Relaxed structures from a DFT study of N on O's site near the interface of amorphous Al2O3 on amorphous InGaZnO4

They can include metastable forms and reference structures, such as a clean host or a free molecule. Learned potentials proposed many of the starting structures, and made any amorphous part.

A periodic cell (Al104Ga40In40NO315Zn40, charge -1), relaxed in HSE06:
540
Lattice="11 11 0 -11 11 0 0 0 25.6374" pbc="T T T"
N 5.426 6.976 0.113
Ga -2.654 3.728 0.243
O -3.432 9.465 0.224
O 0.259 9.909 0.239
O 0.251 20.885 0.225
O 7.542 9.427 0.284
Ga -2.74 14.764 0.261
In 2.579 3.922 0.501
In 2.583 14.95 0.473
O -5.3 7.193 0.645
Zn -4.099 11.236 0.629
Zn 3.53 11.551 0.647
Zn 6.856 11.199 0.653
Zn -7.456 11.527 0.652
In 3.57 7.45 1.014
In -1.604 9.074 1.05
Ga -5.392 16.323 1.013
O -2.061 16.345 1.015
O -2.026 5.316 1.059
In -0.054 6.12 1.139
In -7.424 7.513 1.064
O 1.402 7.687 1.092
O -5.115 14.264 1.147
Ga 5.689 16.304 1.065
In -0.069 17.124 1.134
O 1.384 18.695 1.111
In -1.602 20.059 1.051
O 5.816 14.232 1.184
O 3.833 16.394 1.28
O 3.771 5.267 1.517
O -1.933 2.675 1.606
Zn -0.023 2.861 1.607
O -7.667 9.801 1.584
O 3.326 9.836 1.574
O -7.946 13.177 1.627
O 3.044 13.217 1.629
O -1.942 13.716 1.589
Zn -0.034 13.898 1.594
O 0.374 0.93 1.715
O 0.369 11.975 1.715
Zn -9.548 9.636 1.813
Zn 1.466 9.606 1.814
O 0.858 4.457 2.209
O 0.89 15.482 2.186
O -5.189 11.304 2.311
O 5.804 11.29 2.336
O -1.355 7.528 2.516
O 8.802 10.541 2.5
O -2.197 10.563 2.489
Ga -5.185 13.127 2.534
O -1.346 18.512 2.515
Ga 5.813 13.112 2.571
O -4.635 16.637 2.81
O -4.626 5.574 2.858
Zn -2.566 5.775 2.899
Zn -2.599 16.783 2.872
O 4.308 7.718 3.036
O -6.71 7.703 3.075
Ga -0.628 11.292 3.076
Ga 10.364 11.278 3.085
In 4.264 9.883 3.441
Ga -8.149 13.017 3.428
Ga 2.842 13.022 3.426
Zn -2.15 2.86 3.507
O 0.407 9.72 3.479
In -6.733 9.884 3.459
Zn -2.149 13.868 3.499
O 0.408 20.71 3.489
O 1.06 6.721 3.697
O 1.072 17.719 3.722
O -3.843 13.069 3.801
O 7.162 13.053 3.824
O -6.398 13.678 3.848
Ga -0.264 7.971 3.944
O 4.598 13.668 3.881
Zn -6.059 15.7 3.864
Ga -0.262 18.962 3.948
Ga 1.352 4.877 3.962
Zn 4.991 15.678 3.972
Ga 1.345 15.875 3.963
In -3.627 10.925 4.122
In 7.37 10.905 4.134
O -8.095 11.348 4.134
O 2.906 11.357 4.138
Zn 2.886 7.128 4.216
O -1.728 15.574 4.232
O -1.724 4.555 4.257
In -4.988 7.339 4.282
In 6.002 7.336 4.287
Zn 2.887 18.117 4.276
O 1.668 3.009 4.376
O -4.977 9.399 4.401
O 6.007 9.398 4.419
O 1.642 14.01 4.363
O -0.877 1.456 4.477
O -0.89 12.46 4.476
O 3.199 5.203 4.579
O 3.209 16.179 4.566
O -3.123 6.921 5.028
Zn -9.396 10.175 5.031
Zn 1.607 10.178 5.022
O -3.124 17.936 5.023
O -8.03 8.833 5.133
O 2.964 8.827 5.109
O -2.271 10.081 5.506
O 8.738 10.079 5.508
Ga -5.291 13.441 5.472
Ga 5.7 13.411 5.504
O 6.158 15.216 5.528
O -4.857 15.251 5.47
Zn 0.137 2.96 5.671
O -0.386 8.119 5.737
Zn 0.134 13.955 5.674
O -0.385 19.117 5.742
O 0.844 4.911 5.88
In -2.769 5.023 5.948
O -4.427 11.908 5.932
O 0.85 15.911 5.888
In -2.79 16.032 5.922
O 6.574 11.889 5.95
O -5.955 6.85 6.12
O 5.058 6.864 6.133
In 2.792 4.043 6.361
In 2.788 15.042 6.372
In -1.234 11.541 6.48
In 9.77 11.546 6.475
In -2.356 8.24 6.572
O -6.85 13.336 6.574
O 4.14 13.332 6.591
In -2.359 19.238 6.571
Zn 0.274 6.548 6.708
O -10.185 10.74 6.725
O 0.817 10.74 6.719
Zn 0.266 17.546 6.716
In -7.134 8.309 6.936
In 3.853 8.309 6.919
O -1.257 2.598 7.036
O -1.257 13.594 7.039
Zn 2.745 11.947 7.103
Zn -8.247 11.956 7.108
O 1.5 2.54 7.189
O 1.498 13.54 7.19
O -6.848 10.409 7.296
O 4.146 10.402 7.29
Zn -5.375 5.404 7.377
O -1.612 6.317 7.368
Zn -5.379 16.41 7.368
O -1.622 17.315 7.363
O 1.725 7.709 7.609
O 1.722 18.706 7.619
In -4.629 10.84 7.659
In 6.369 10.827 7.674
O -3.571 4.437 7.779
O -3.947 8.832 7.812
O 7.069 8.833 7.831
O -3.58 15.431 7.756
Ga 0.817 9.321 7.921
Ga 0.82 20.322 7.928
O 3.987 4.505 7.996
O 3.983 15.503 8.008
O -2.559 11.427 8.15
O 8.442 11.431 8.143
In -2.908 13.565 8.5
In 8.088 13.559 8.494
Ga -6.577 13.733 8.547
Ga 4.412 13.726 8.564
O -0.866 9.069 8.658
O -4.911 12.897 8.655
O 6.084 12.9 8.669
O -0.861 20.074 8.674
In 0.253 3.02 8.818
In 0.244 14.023 8.813
Zn -2.441 5.513 9.005
O -6.807 8.343 9.027
O 4.196 8.338 9.019
Zn -2.459 16.518 8.997
O -7.662 12.186 9.122
O 3.334 12.175 9.114
Ga -7.112 10.241 9.188
Ga 3.885 10.233 9.181
O -5.088 6.123 9.27
O 5.923 6.118 9.274
O -9.022 9.789 9.355
O 1.976 9.781 9.352
O -0.028 1.108 9.586
O -1.569 3.783 9.624
Zn 2.267 7.613 9.575
In -4.71 8.15 9.643
O -0.03 12.102 9.565
O -1.565 14.8 9.627
Zn 2.253 18.606 9.583
In 6.29 8.146 9.651
O -5.302 10.395 9.785
O 5.692 10.392 9.785
O 1.689 3.908 10
In -1.627 10.924 9.984
In 9.377 10.909 9.963
O 1.66 14.9 10.025
O -2.666 7.052 10.225
Ga -1.01 7.907 10.152
Zn -9.325 11.521 10.175
Zn 1.674 11.523 10.153
O -2.669 18.056 10.23
Ga -1.014 18.909 10.168
Ga 4.715 5.303 10.379
O 0.498 6.937 10.394
O -6.466 14.447 10.364
O 4.506 14.444 10.378
Ga 4.697 16.301 10.364
O 0.49 17.934 10.409
Zn -4.853 12.247 10.555
Zn 6.14 12.236 10.566
O -2.9 12.499 10.593
O 8.096 12.471 10.598
O 3.229 6.444 10.769
O 3.222 17.439 10.766
Ga 2.885 3.029 11.176
Ga 2.858 14.031 11.204
O -1.246 9.372 11.316
O -1.246 20.382 11.327
In 1.239 5.351 11.589
In 1.184 16.33 11.616
In -1.812 2.825 11.718
O -8.814 12.441 11.745
O 2.19 12.415 11.735
In -1.794 13.837 11.742
O -5.109 8.489 11.944
O -7.623 9.37 11.873
O 3.387 9.362 11.89
O -5.549 5.935 12.023
O 5.454 5.94 12.034
Zn -3.454 6.259 11.969
Ga -6.776 7.524 11.987
Ga 4.236 7.527 12.003
O 5.901 8.496 11.959
Zn -3.446 17.268 11.98
O -0.053 3.709 12.171
O -5.745 12.221 12.237
O 5.277 12.224 12.263
O -0.047 14.691 12.266
O -2.853 4.512 12.411
Zn -6.007 10.335 12.412
Zn 4.994 10.339 12.442
O -2.88 15.508 12.396
O 2.866 4.275 12.496
O 2.842 15.279 12.522
O -0.853 12.086 12.811
O -0.834 1.154 12.859
Ga 0.991 1.312 13.13
Ga -1.195 8.921 13.113
Ga 0.971 12.245 13.097
Ga -1.201 19.935 13.126
O -2.703 7.751 13.205
O -2.696 18.756 13.214
O 0.555 8.252 13.437
Ga -8.709 9.122 13.365
Ga 2.295 9.101 13.376
Zn 4.364 15.906 13.442
Zn 4.35 4.922 13.465
O 3.29 7.332 13.539
O 3.283 18.355 13.527
O 0.553 19.286 13.452
O 0.617 5.587 13.655
Ga -5.065 13.042 13.697
Ga 5.949 13.049 13.726
O 0.577 16.619 13.652
Ga -4.315 8.427 13.759
Ga 6.697 8.437 13.778
O -3.215 13.173 13.778
O 7.804 13.197 13.827
Al 0.011 3.988 13.917
O 1.543 10.732 13.969
O -9.441 10.777 13.956
O -5.123 14.843 14.024
O 5.892 14.854 14.021
Al -3.222 4.061 14.077
O -4.76 10.176 14.069
O 6.261 10.189 14.083
Al -3.234 15.048 14.061
Al 0.078 14.988 14.057
O 1.053 13.54 14.343
O 1.047 2.648 14.369
O -1.491 9.921 14.603
O 9.496 9.933 14.613
Al 0.671 6.953 14.667
Al 0.648 17.977 14.673
In -1.693 12.058 14.796
In 9.312 12.059 14.831
O -1.541 14.787 14.834
O -1.503 3.869 14.857
O -3.51 16.571 15.034
O -3.518 5.572 15.05
O -7.887 9.223 15.13
O 3.126 9.211 15.132
O -5.242 7.599 15.221
O 5.757 7.6 15.226
Al -7.345 7.496 15.339
O 4.159 5.696 15.394
Al 3.669 7.498 15.365
O -5.685 12.445 15.376
O 5.333 12.452 15.405
O 4.143 16.689 15.362
O -0.787 7.207 15.603
O -0.793 18.233 15.634
Al -9.034 10.442 15.7
Al 1.972 10.41 15.725
Al -4.821 10.921 15.668
Al 6.2 10.929 15.688
O 1.987 17.759 15.749
Al -5.156 5.661 15.839
O 1.998 6.756 15.757
Al -5.136 16.674 15.839
O 3.088 3.425 15.902
O 3.098 14.395 15.874
Al -1.142 8.945 16.049
Al 1.411 2.554 16.14
Al -2.347 6.47 16.076
Al 1.433 13.513 16.101
O 0.685 15.258 16.108
Al 2.468 16.039 16.105
Al -2.365 17.489 16.08
Al -1.166 19.97 16.082
Al 2.507 5.077 16.193
O -3.179 11.294 16.208
O 7.837 11.299 16.245
O -8.752 12.019 16.328
O 2.264 11.99 16.34
O -0.452 1.889 16.433
O 0.726 4.281 16.428
O -2.783 8.231 16.382
O 8.188 8.248 16.359
O 0.48 9.62 16.418
Al -6.388 13.754 16.435
O 0.472 20.666 16.387
O -0.447 12.86 16.453
Al 4.6 13.732 16.476
Al -1.144 3.579 16.702
Al -1.15 14.563 16.656
O -5.466 9.736 16.791
O 5.539 9.75 16.787
O -5.219 15.081 16.784
O 5.757 15.08 16.802
Al -4.471 8.207 16.925
Al 6.51 8.22 16.938
O -2.074 5.124 17.214
O -2.898 13.771 17.211
O 8.087 13.784 17.24
O -2.054 16.118 17.183
O -7.041 7.653 17.297
O 4.013 7.672 17.347
O -4.339 6.383 17.362
O -4.304 17.381 17.357
Al -3.701 4.289 17.641
Al -3.677 15.279 17.619
O 2.729 10.132 17.686
O -8.273 10.157 17.684
Al -6.809 9.3 17.84
Al -3.093 12.126 17.764
Al 7.897 12.138 17.803
Al 4.228 9.335 17.888
O -6.692 12.916 17.939
O 2.527 16.207 17.872
O 2.62 5.255 17.958
O 4.283 12.898 17.985
O 1.541 2.543 18.133
Al 1.013 9.538 18.14
O 1.546 13.57 18.076
Al 0.981 20.57 18.098
Al -8.363 12.049 18.167
Al 2.631 12.024 18.192
Al 2.737 17.868 18.344
O -0.716 3.476 18.548
Al 1.133 4.331 18.524
Al 2.859 6.9 18.483
O -0.678 14.494 18.494
O -0.812 20.067 18.549
O 1.431 7.905 18.624
O -0.767 9.064 18.623
O -4.506 11.514 18.64
Al -0.109 12.776 18.63
Al 1.155 15.292 18.638
O 1.376 18.934 18.571
Al -0.105 1.787 18.719
O -4.26 8.484 18.705
O 6.755 8.497 18.706
O 6.487 11.533 18.671
O -1.666 11.781 18.732
O 0.881 11.203 18.824
O 9.338 11.792 18.759
O 0.088 5.734 18.874
O -10.132 11.181 18.862
O 0.116 16.724 18.902
Al -3.788 6.775 19.142
Al -3.788 17.804 19.131
Al -1.547 16.017 19.224
O -3.531 4.734 19.343
Al -1.545 5.028 19.254
Al -0.289 7.407 19.301
O -3.485 15.66 19.323
O -2.054 17.807 19.317
Al -0.306 18.413 19.275
O -2.06 6.82 19.358
Al 5.098 12.441 19.531
Al -5.873 12.481 19.472
O -6.453 9.328 19.622
O 4.582 9.478 19.614
Al 9.485 10.274 19.648
Al -1.521 10.285 19.659
Al -4.622 9.945 19.782
Al 6.364 9.931 19.834
O -7.648 11.861 19.889
O 3.337 11.813 19.959
O 3.462 17.73 19.954
O 3.549 6.747 20.113
O 1.824 4.265 20.337
O 6.026 6.316 20.334
O -5.051 6.387 20.338
O 1.887 15.239 20.342
O 0.445 12.922 20.439
O -4.993 13.761 20.447
O 5.949 13.842 20.429
O 0.432 1.877 20.502
O -3.015 10.15 20.494
O 8.01 10.133 20.503
Al -6.155 7.755 20.737
Al -10.036 11.164 20.742
Al 0.957 11.208 20.712
O 1.942 9.702 20.786
Al -4.794 15.569 20.77
Al 6.15 15.641 20.785
O -8.933 9.734 20.852
Al -7.244 10.445 20.947
O -5.43 11.321 20.873
O -1.231 4.684 20.981
O 0.102 7.433 21.025
Al 3.659 10.264 20.991
O 5.707 11.395 20.967
O -1.238 15.695 20.959
O 0.106 18.451 21.002
Al 2.936 5.428 21.087
O -0.599 10.429 21.1
Al 2.953 16.465 21.065
O -0.558 21.326 21.084
Al 4.983 7.497 21.194
O -4.803 8.767 21.447
Al 1.282 3.013 21.463
O 6.246 8.777 21.473
Al 1.303 13.998 21.467
O 4.358 4.487 21.623
Al 6.616 12.757 21.743
O 4.383 15.58 21.66
Al 0.072 5.758 21.837
Al 1.635 8.162 21.783
Al -4.393 12.629 21.808
Al 0.062 16.758 21.81
Al 1.663 19.146 21.769
O -7.382 8.241 22.002
O 3.601 8.49 22.021
Al -3.418 9.606 22.124
Al 7.633 9.618 22.141
O 1.857 6.301 22.186
O -2.754 13.344 22.248
O 8.257 13.35 22.242
O 1.831 17.274 22.154
O -3.825 4.846 22.309
O -3.839 15.86 22.308
Al -2.133 4.184 22.434
Al -2.162 15.221 22.409
O 1.011 11.462 22.517
O -8.347 13.408 22.493
O 2.684 13.473 22.506
O -10.019 11.401 22.555
O 0.464 14.985 22.629
O 0.479 3.999 22.653
O 3.869 10.986 22.733
O -7.145 10.917 22.753
O 5.092 6.702 22.922
Al -0.408 10.255 22.865
Al -6.881 14.29 22.887
Al 4.152 14.348 22.907
Al -0.392 21.187 22.872
O -1.958 9.081 22.987
O -4.008 11.093 22.989
O -1.917 20.046 22.988
O -1.201 5.959 23.093
O 7.163 11.138 23.104
O -5.428 13.314 23.106
O 5.605 13.334 23.12
O -1.202 16.913 23.098
O 0.716 8.862 23.264
Al -8.556 11.812 23.305
Al 2.468 11.867 23.291
O 0.767 19.809 23.274
O -5.953 6.478 23.612
Al -6.846 7.938 23.631
Al -4.42 5.76 23.715
Al 4.166 8.046 23.666
Al -5.651 10.87 23.719
Al 5.387 10.967 23.654
Al -4.538 16.836 23.682
Al -1.715 7.471 23.754
Al 8.509 12.455 23.785
Al -1.725 18.432 23.753
Al -2.29 12.73 23.856
O -3.435 18.184 24.116
O -1.693 3.597 24.194
O -3.412 7.16 24.193
O -5.633 9.156 24.241
O 5.418 9.25 24.177
O -1.001 11.535 24.171
O 9.952 11.467 24.167
O -1.681 14.532 24.184
Al 0.084 3.905 24.33
Al 0.099 14.932 24.311
O -6.939 14.519 24.647
O 2.785 8.081 24.703
O 4.074 14.481 24.668
O 2.838 19.056 24.767
O 2.129 11.538 24.946
O -4.349 15.518 24.937
Al 1.024 8.405 24.99
O -8.878 11.507 24.965
Al -5.256 13.699 24.974
Al 5.722 13.67 25.038
Al 1.041 19.371 25.008
O -4.324 4.593 25.094
Al 6.534 8.236 25.144
O 1.005 5.089 25.238
O -0.739 7.666 25.231
Al -4.448 8.22 25.179
O -5.814 11.836 25.216
O 5.19 11.839 25.216
O -3.494 12.936 25.158
O 7.492 12.95 25.176
O 1 16.127 25.215
O -0.747 18.645 25.224
O 0.549 2.534 25.324
O 0.575 13.573 25.322
Al 0.402 0.716 25.474
Al 0.431 11.743 25.49
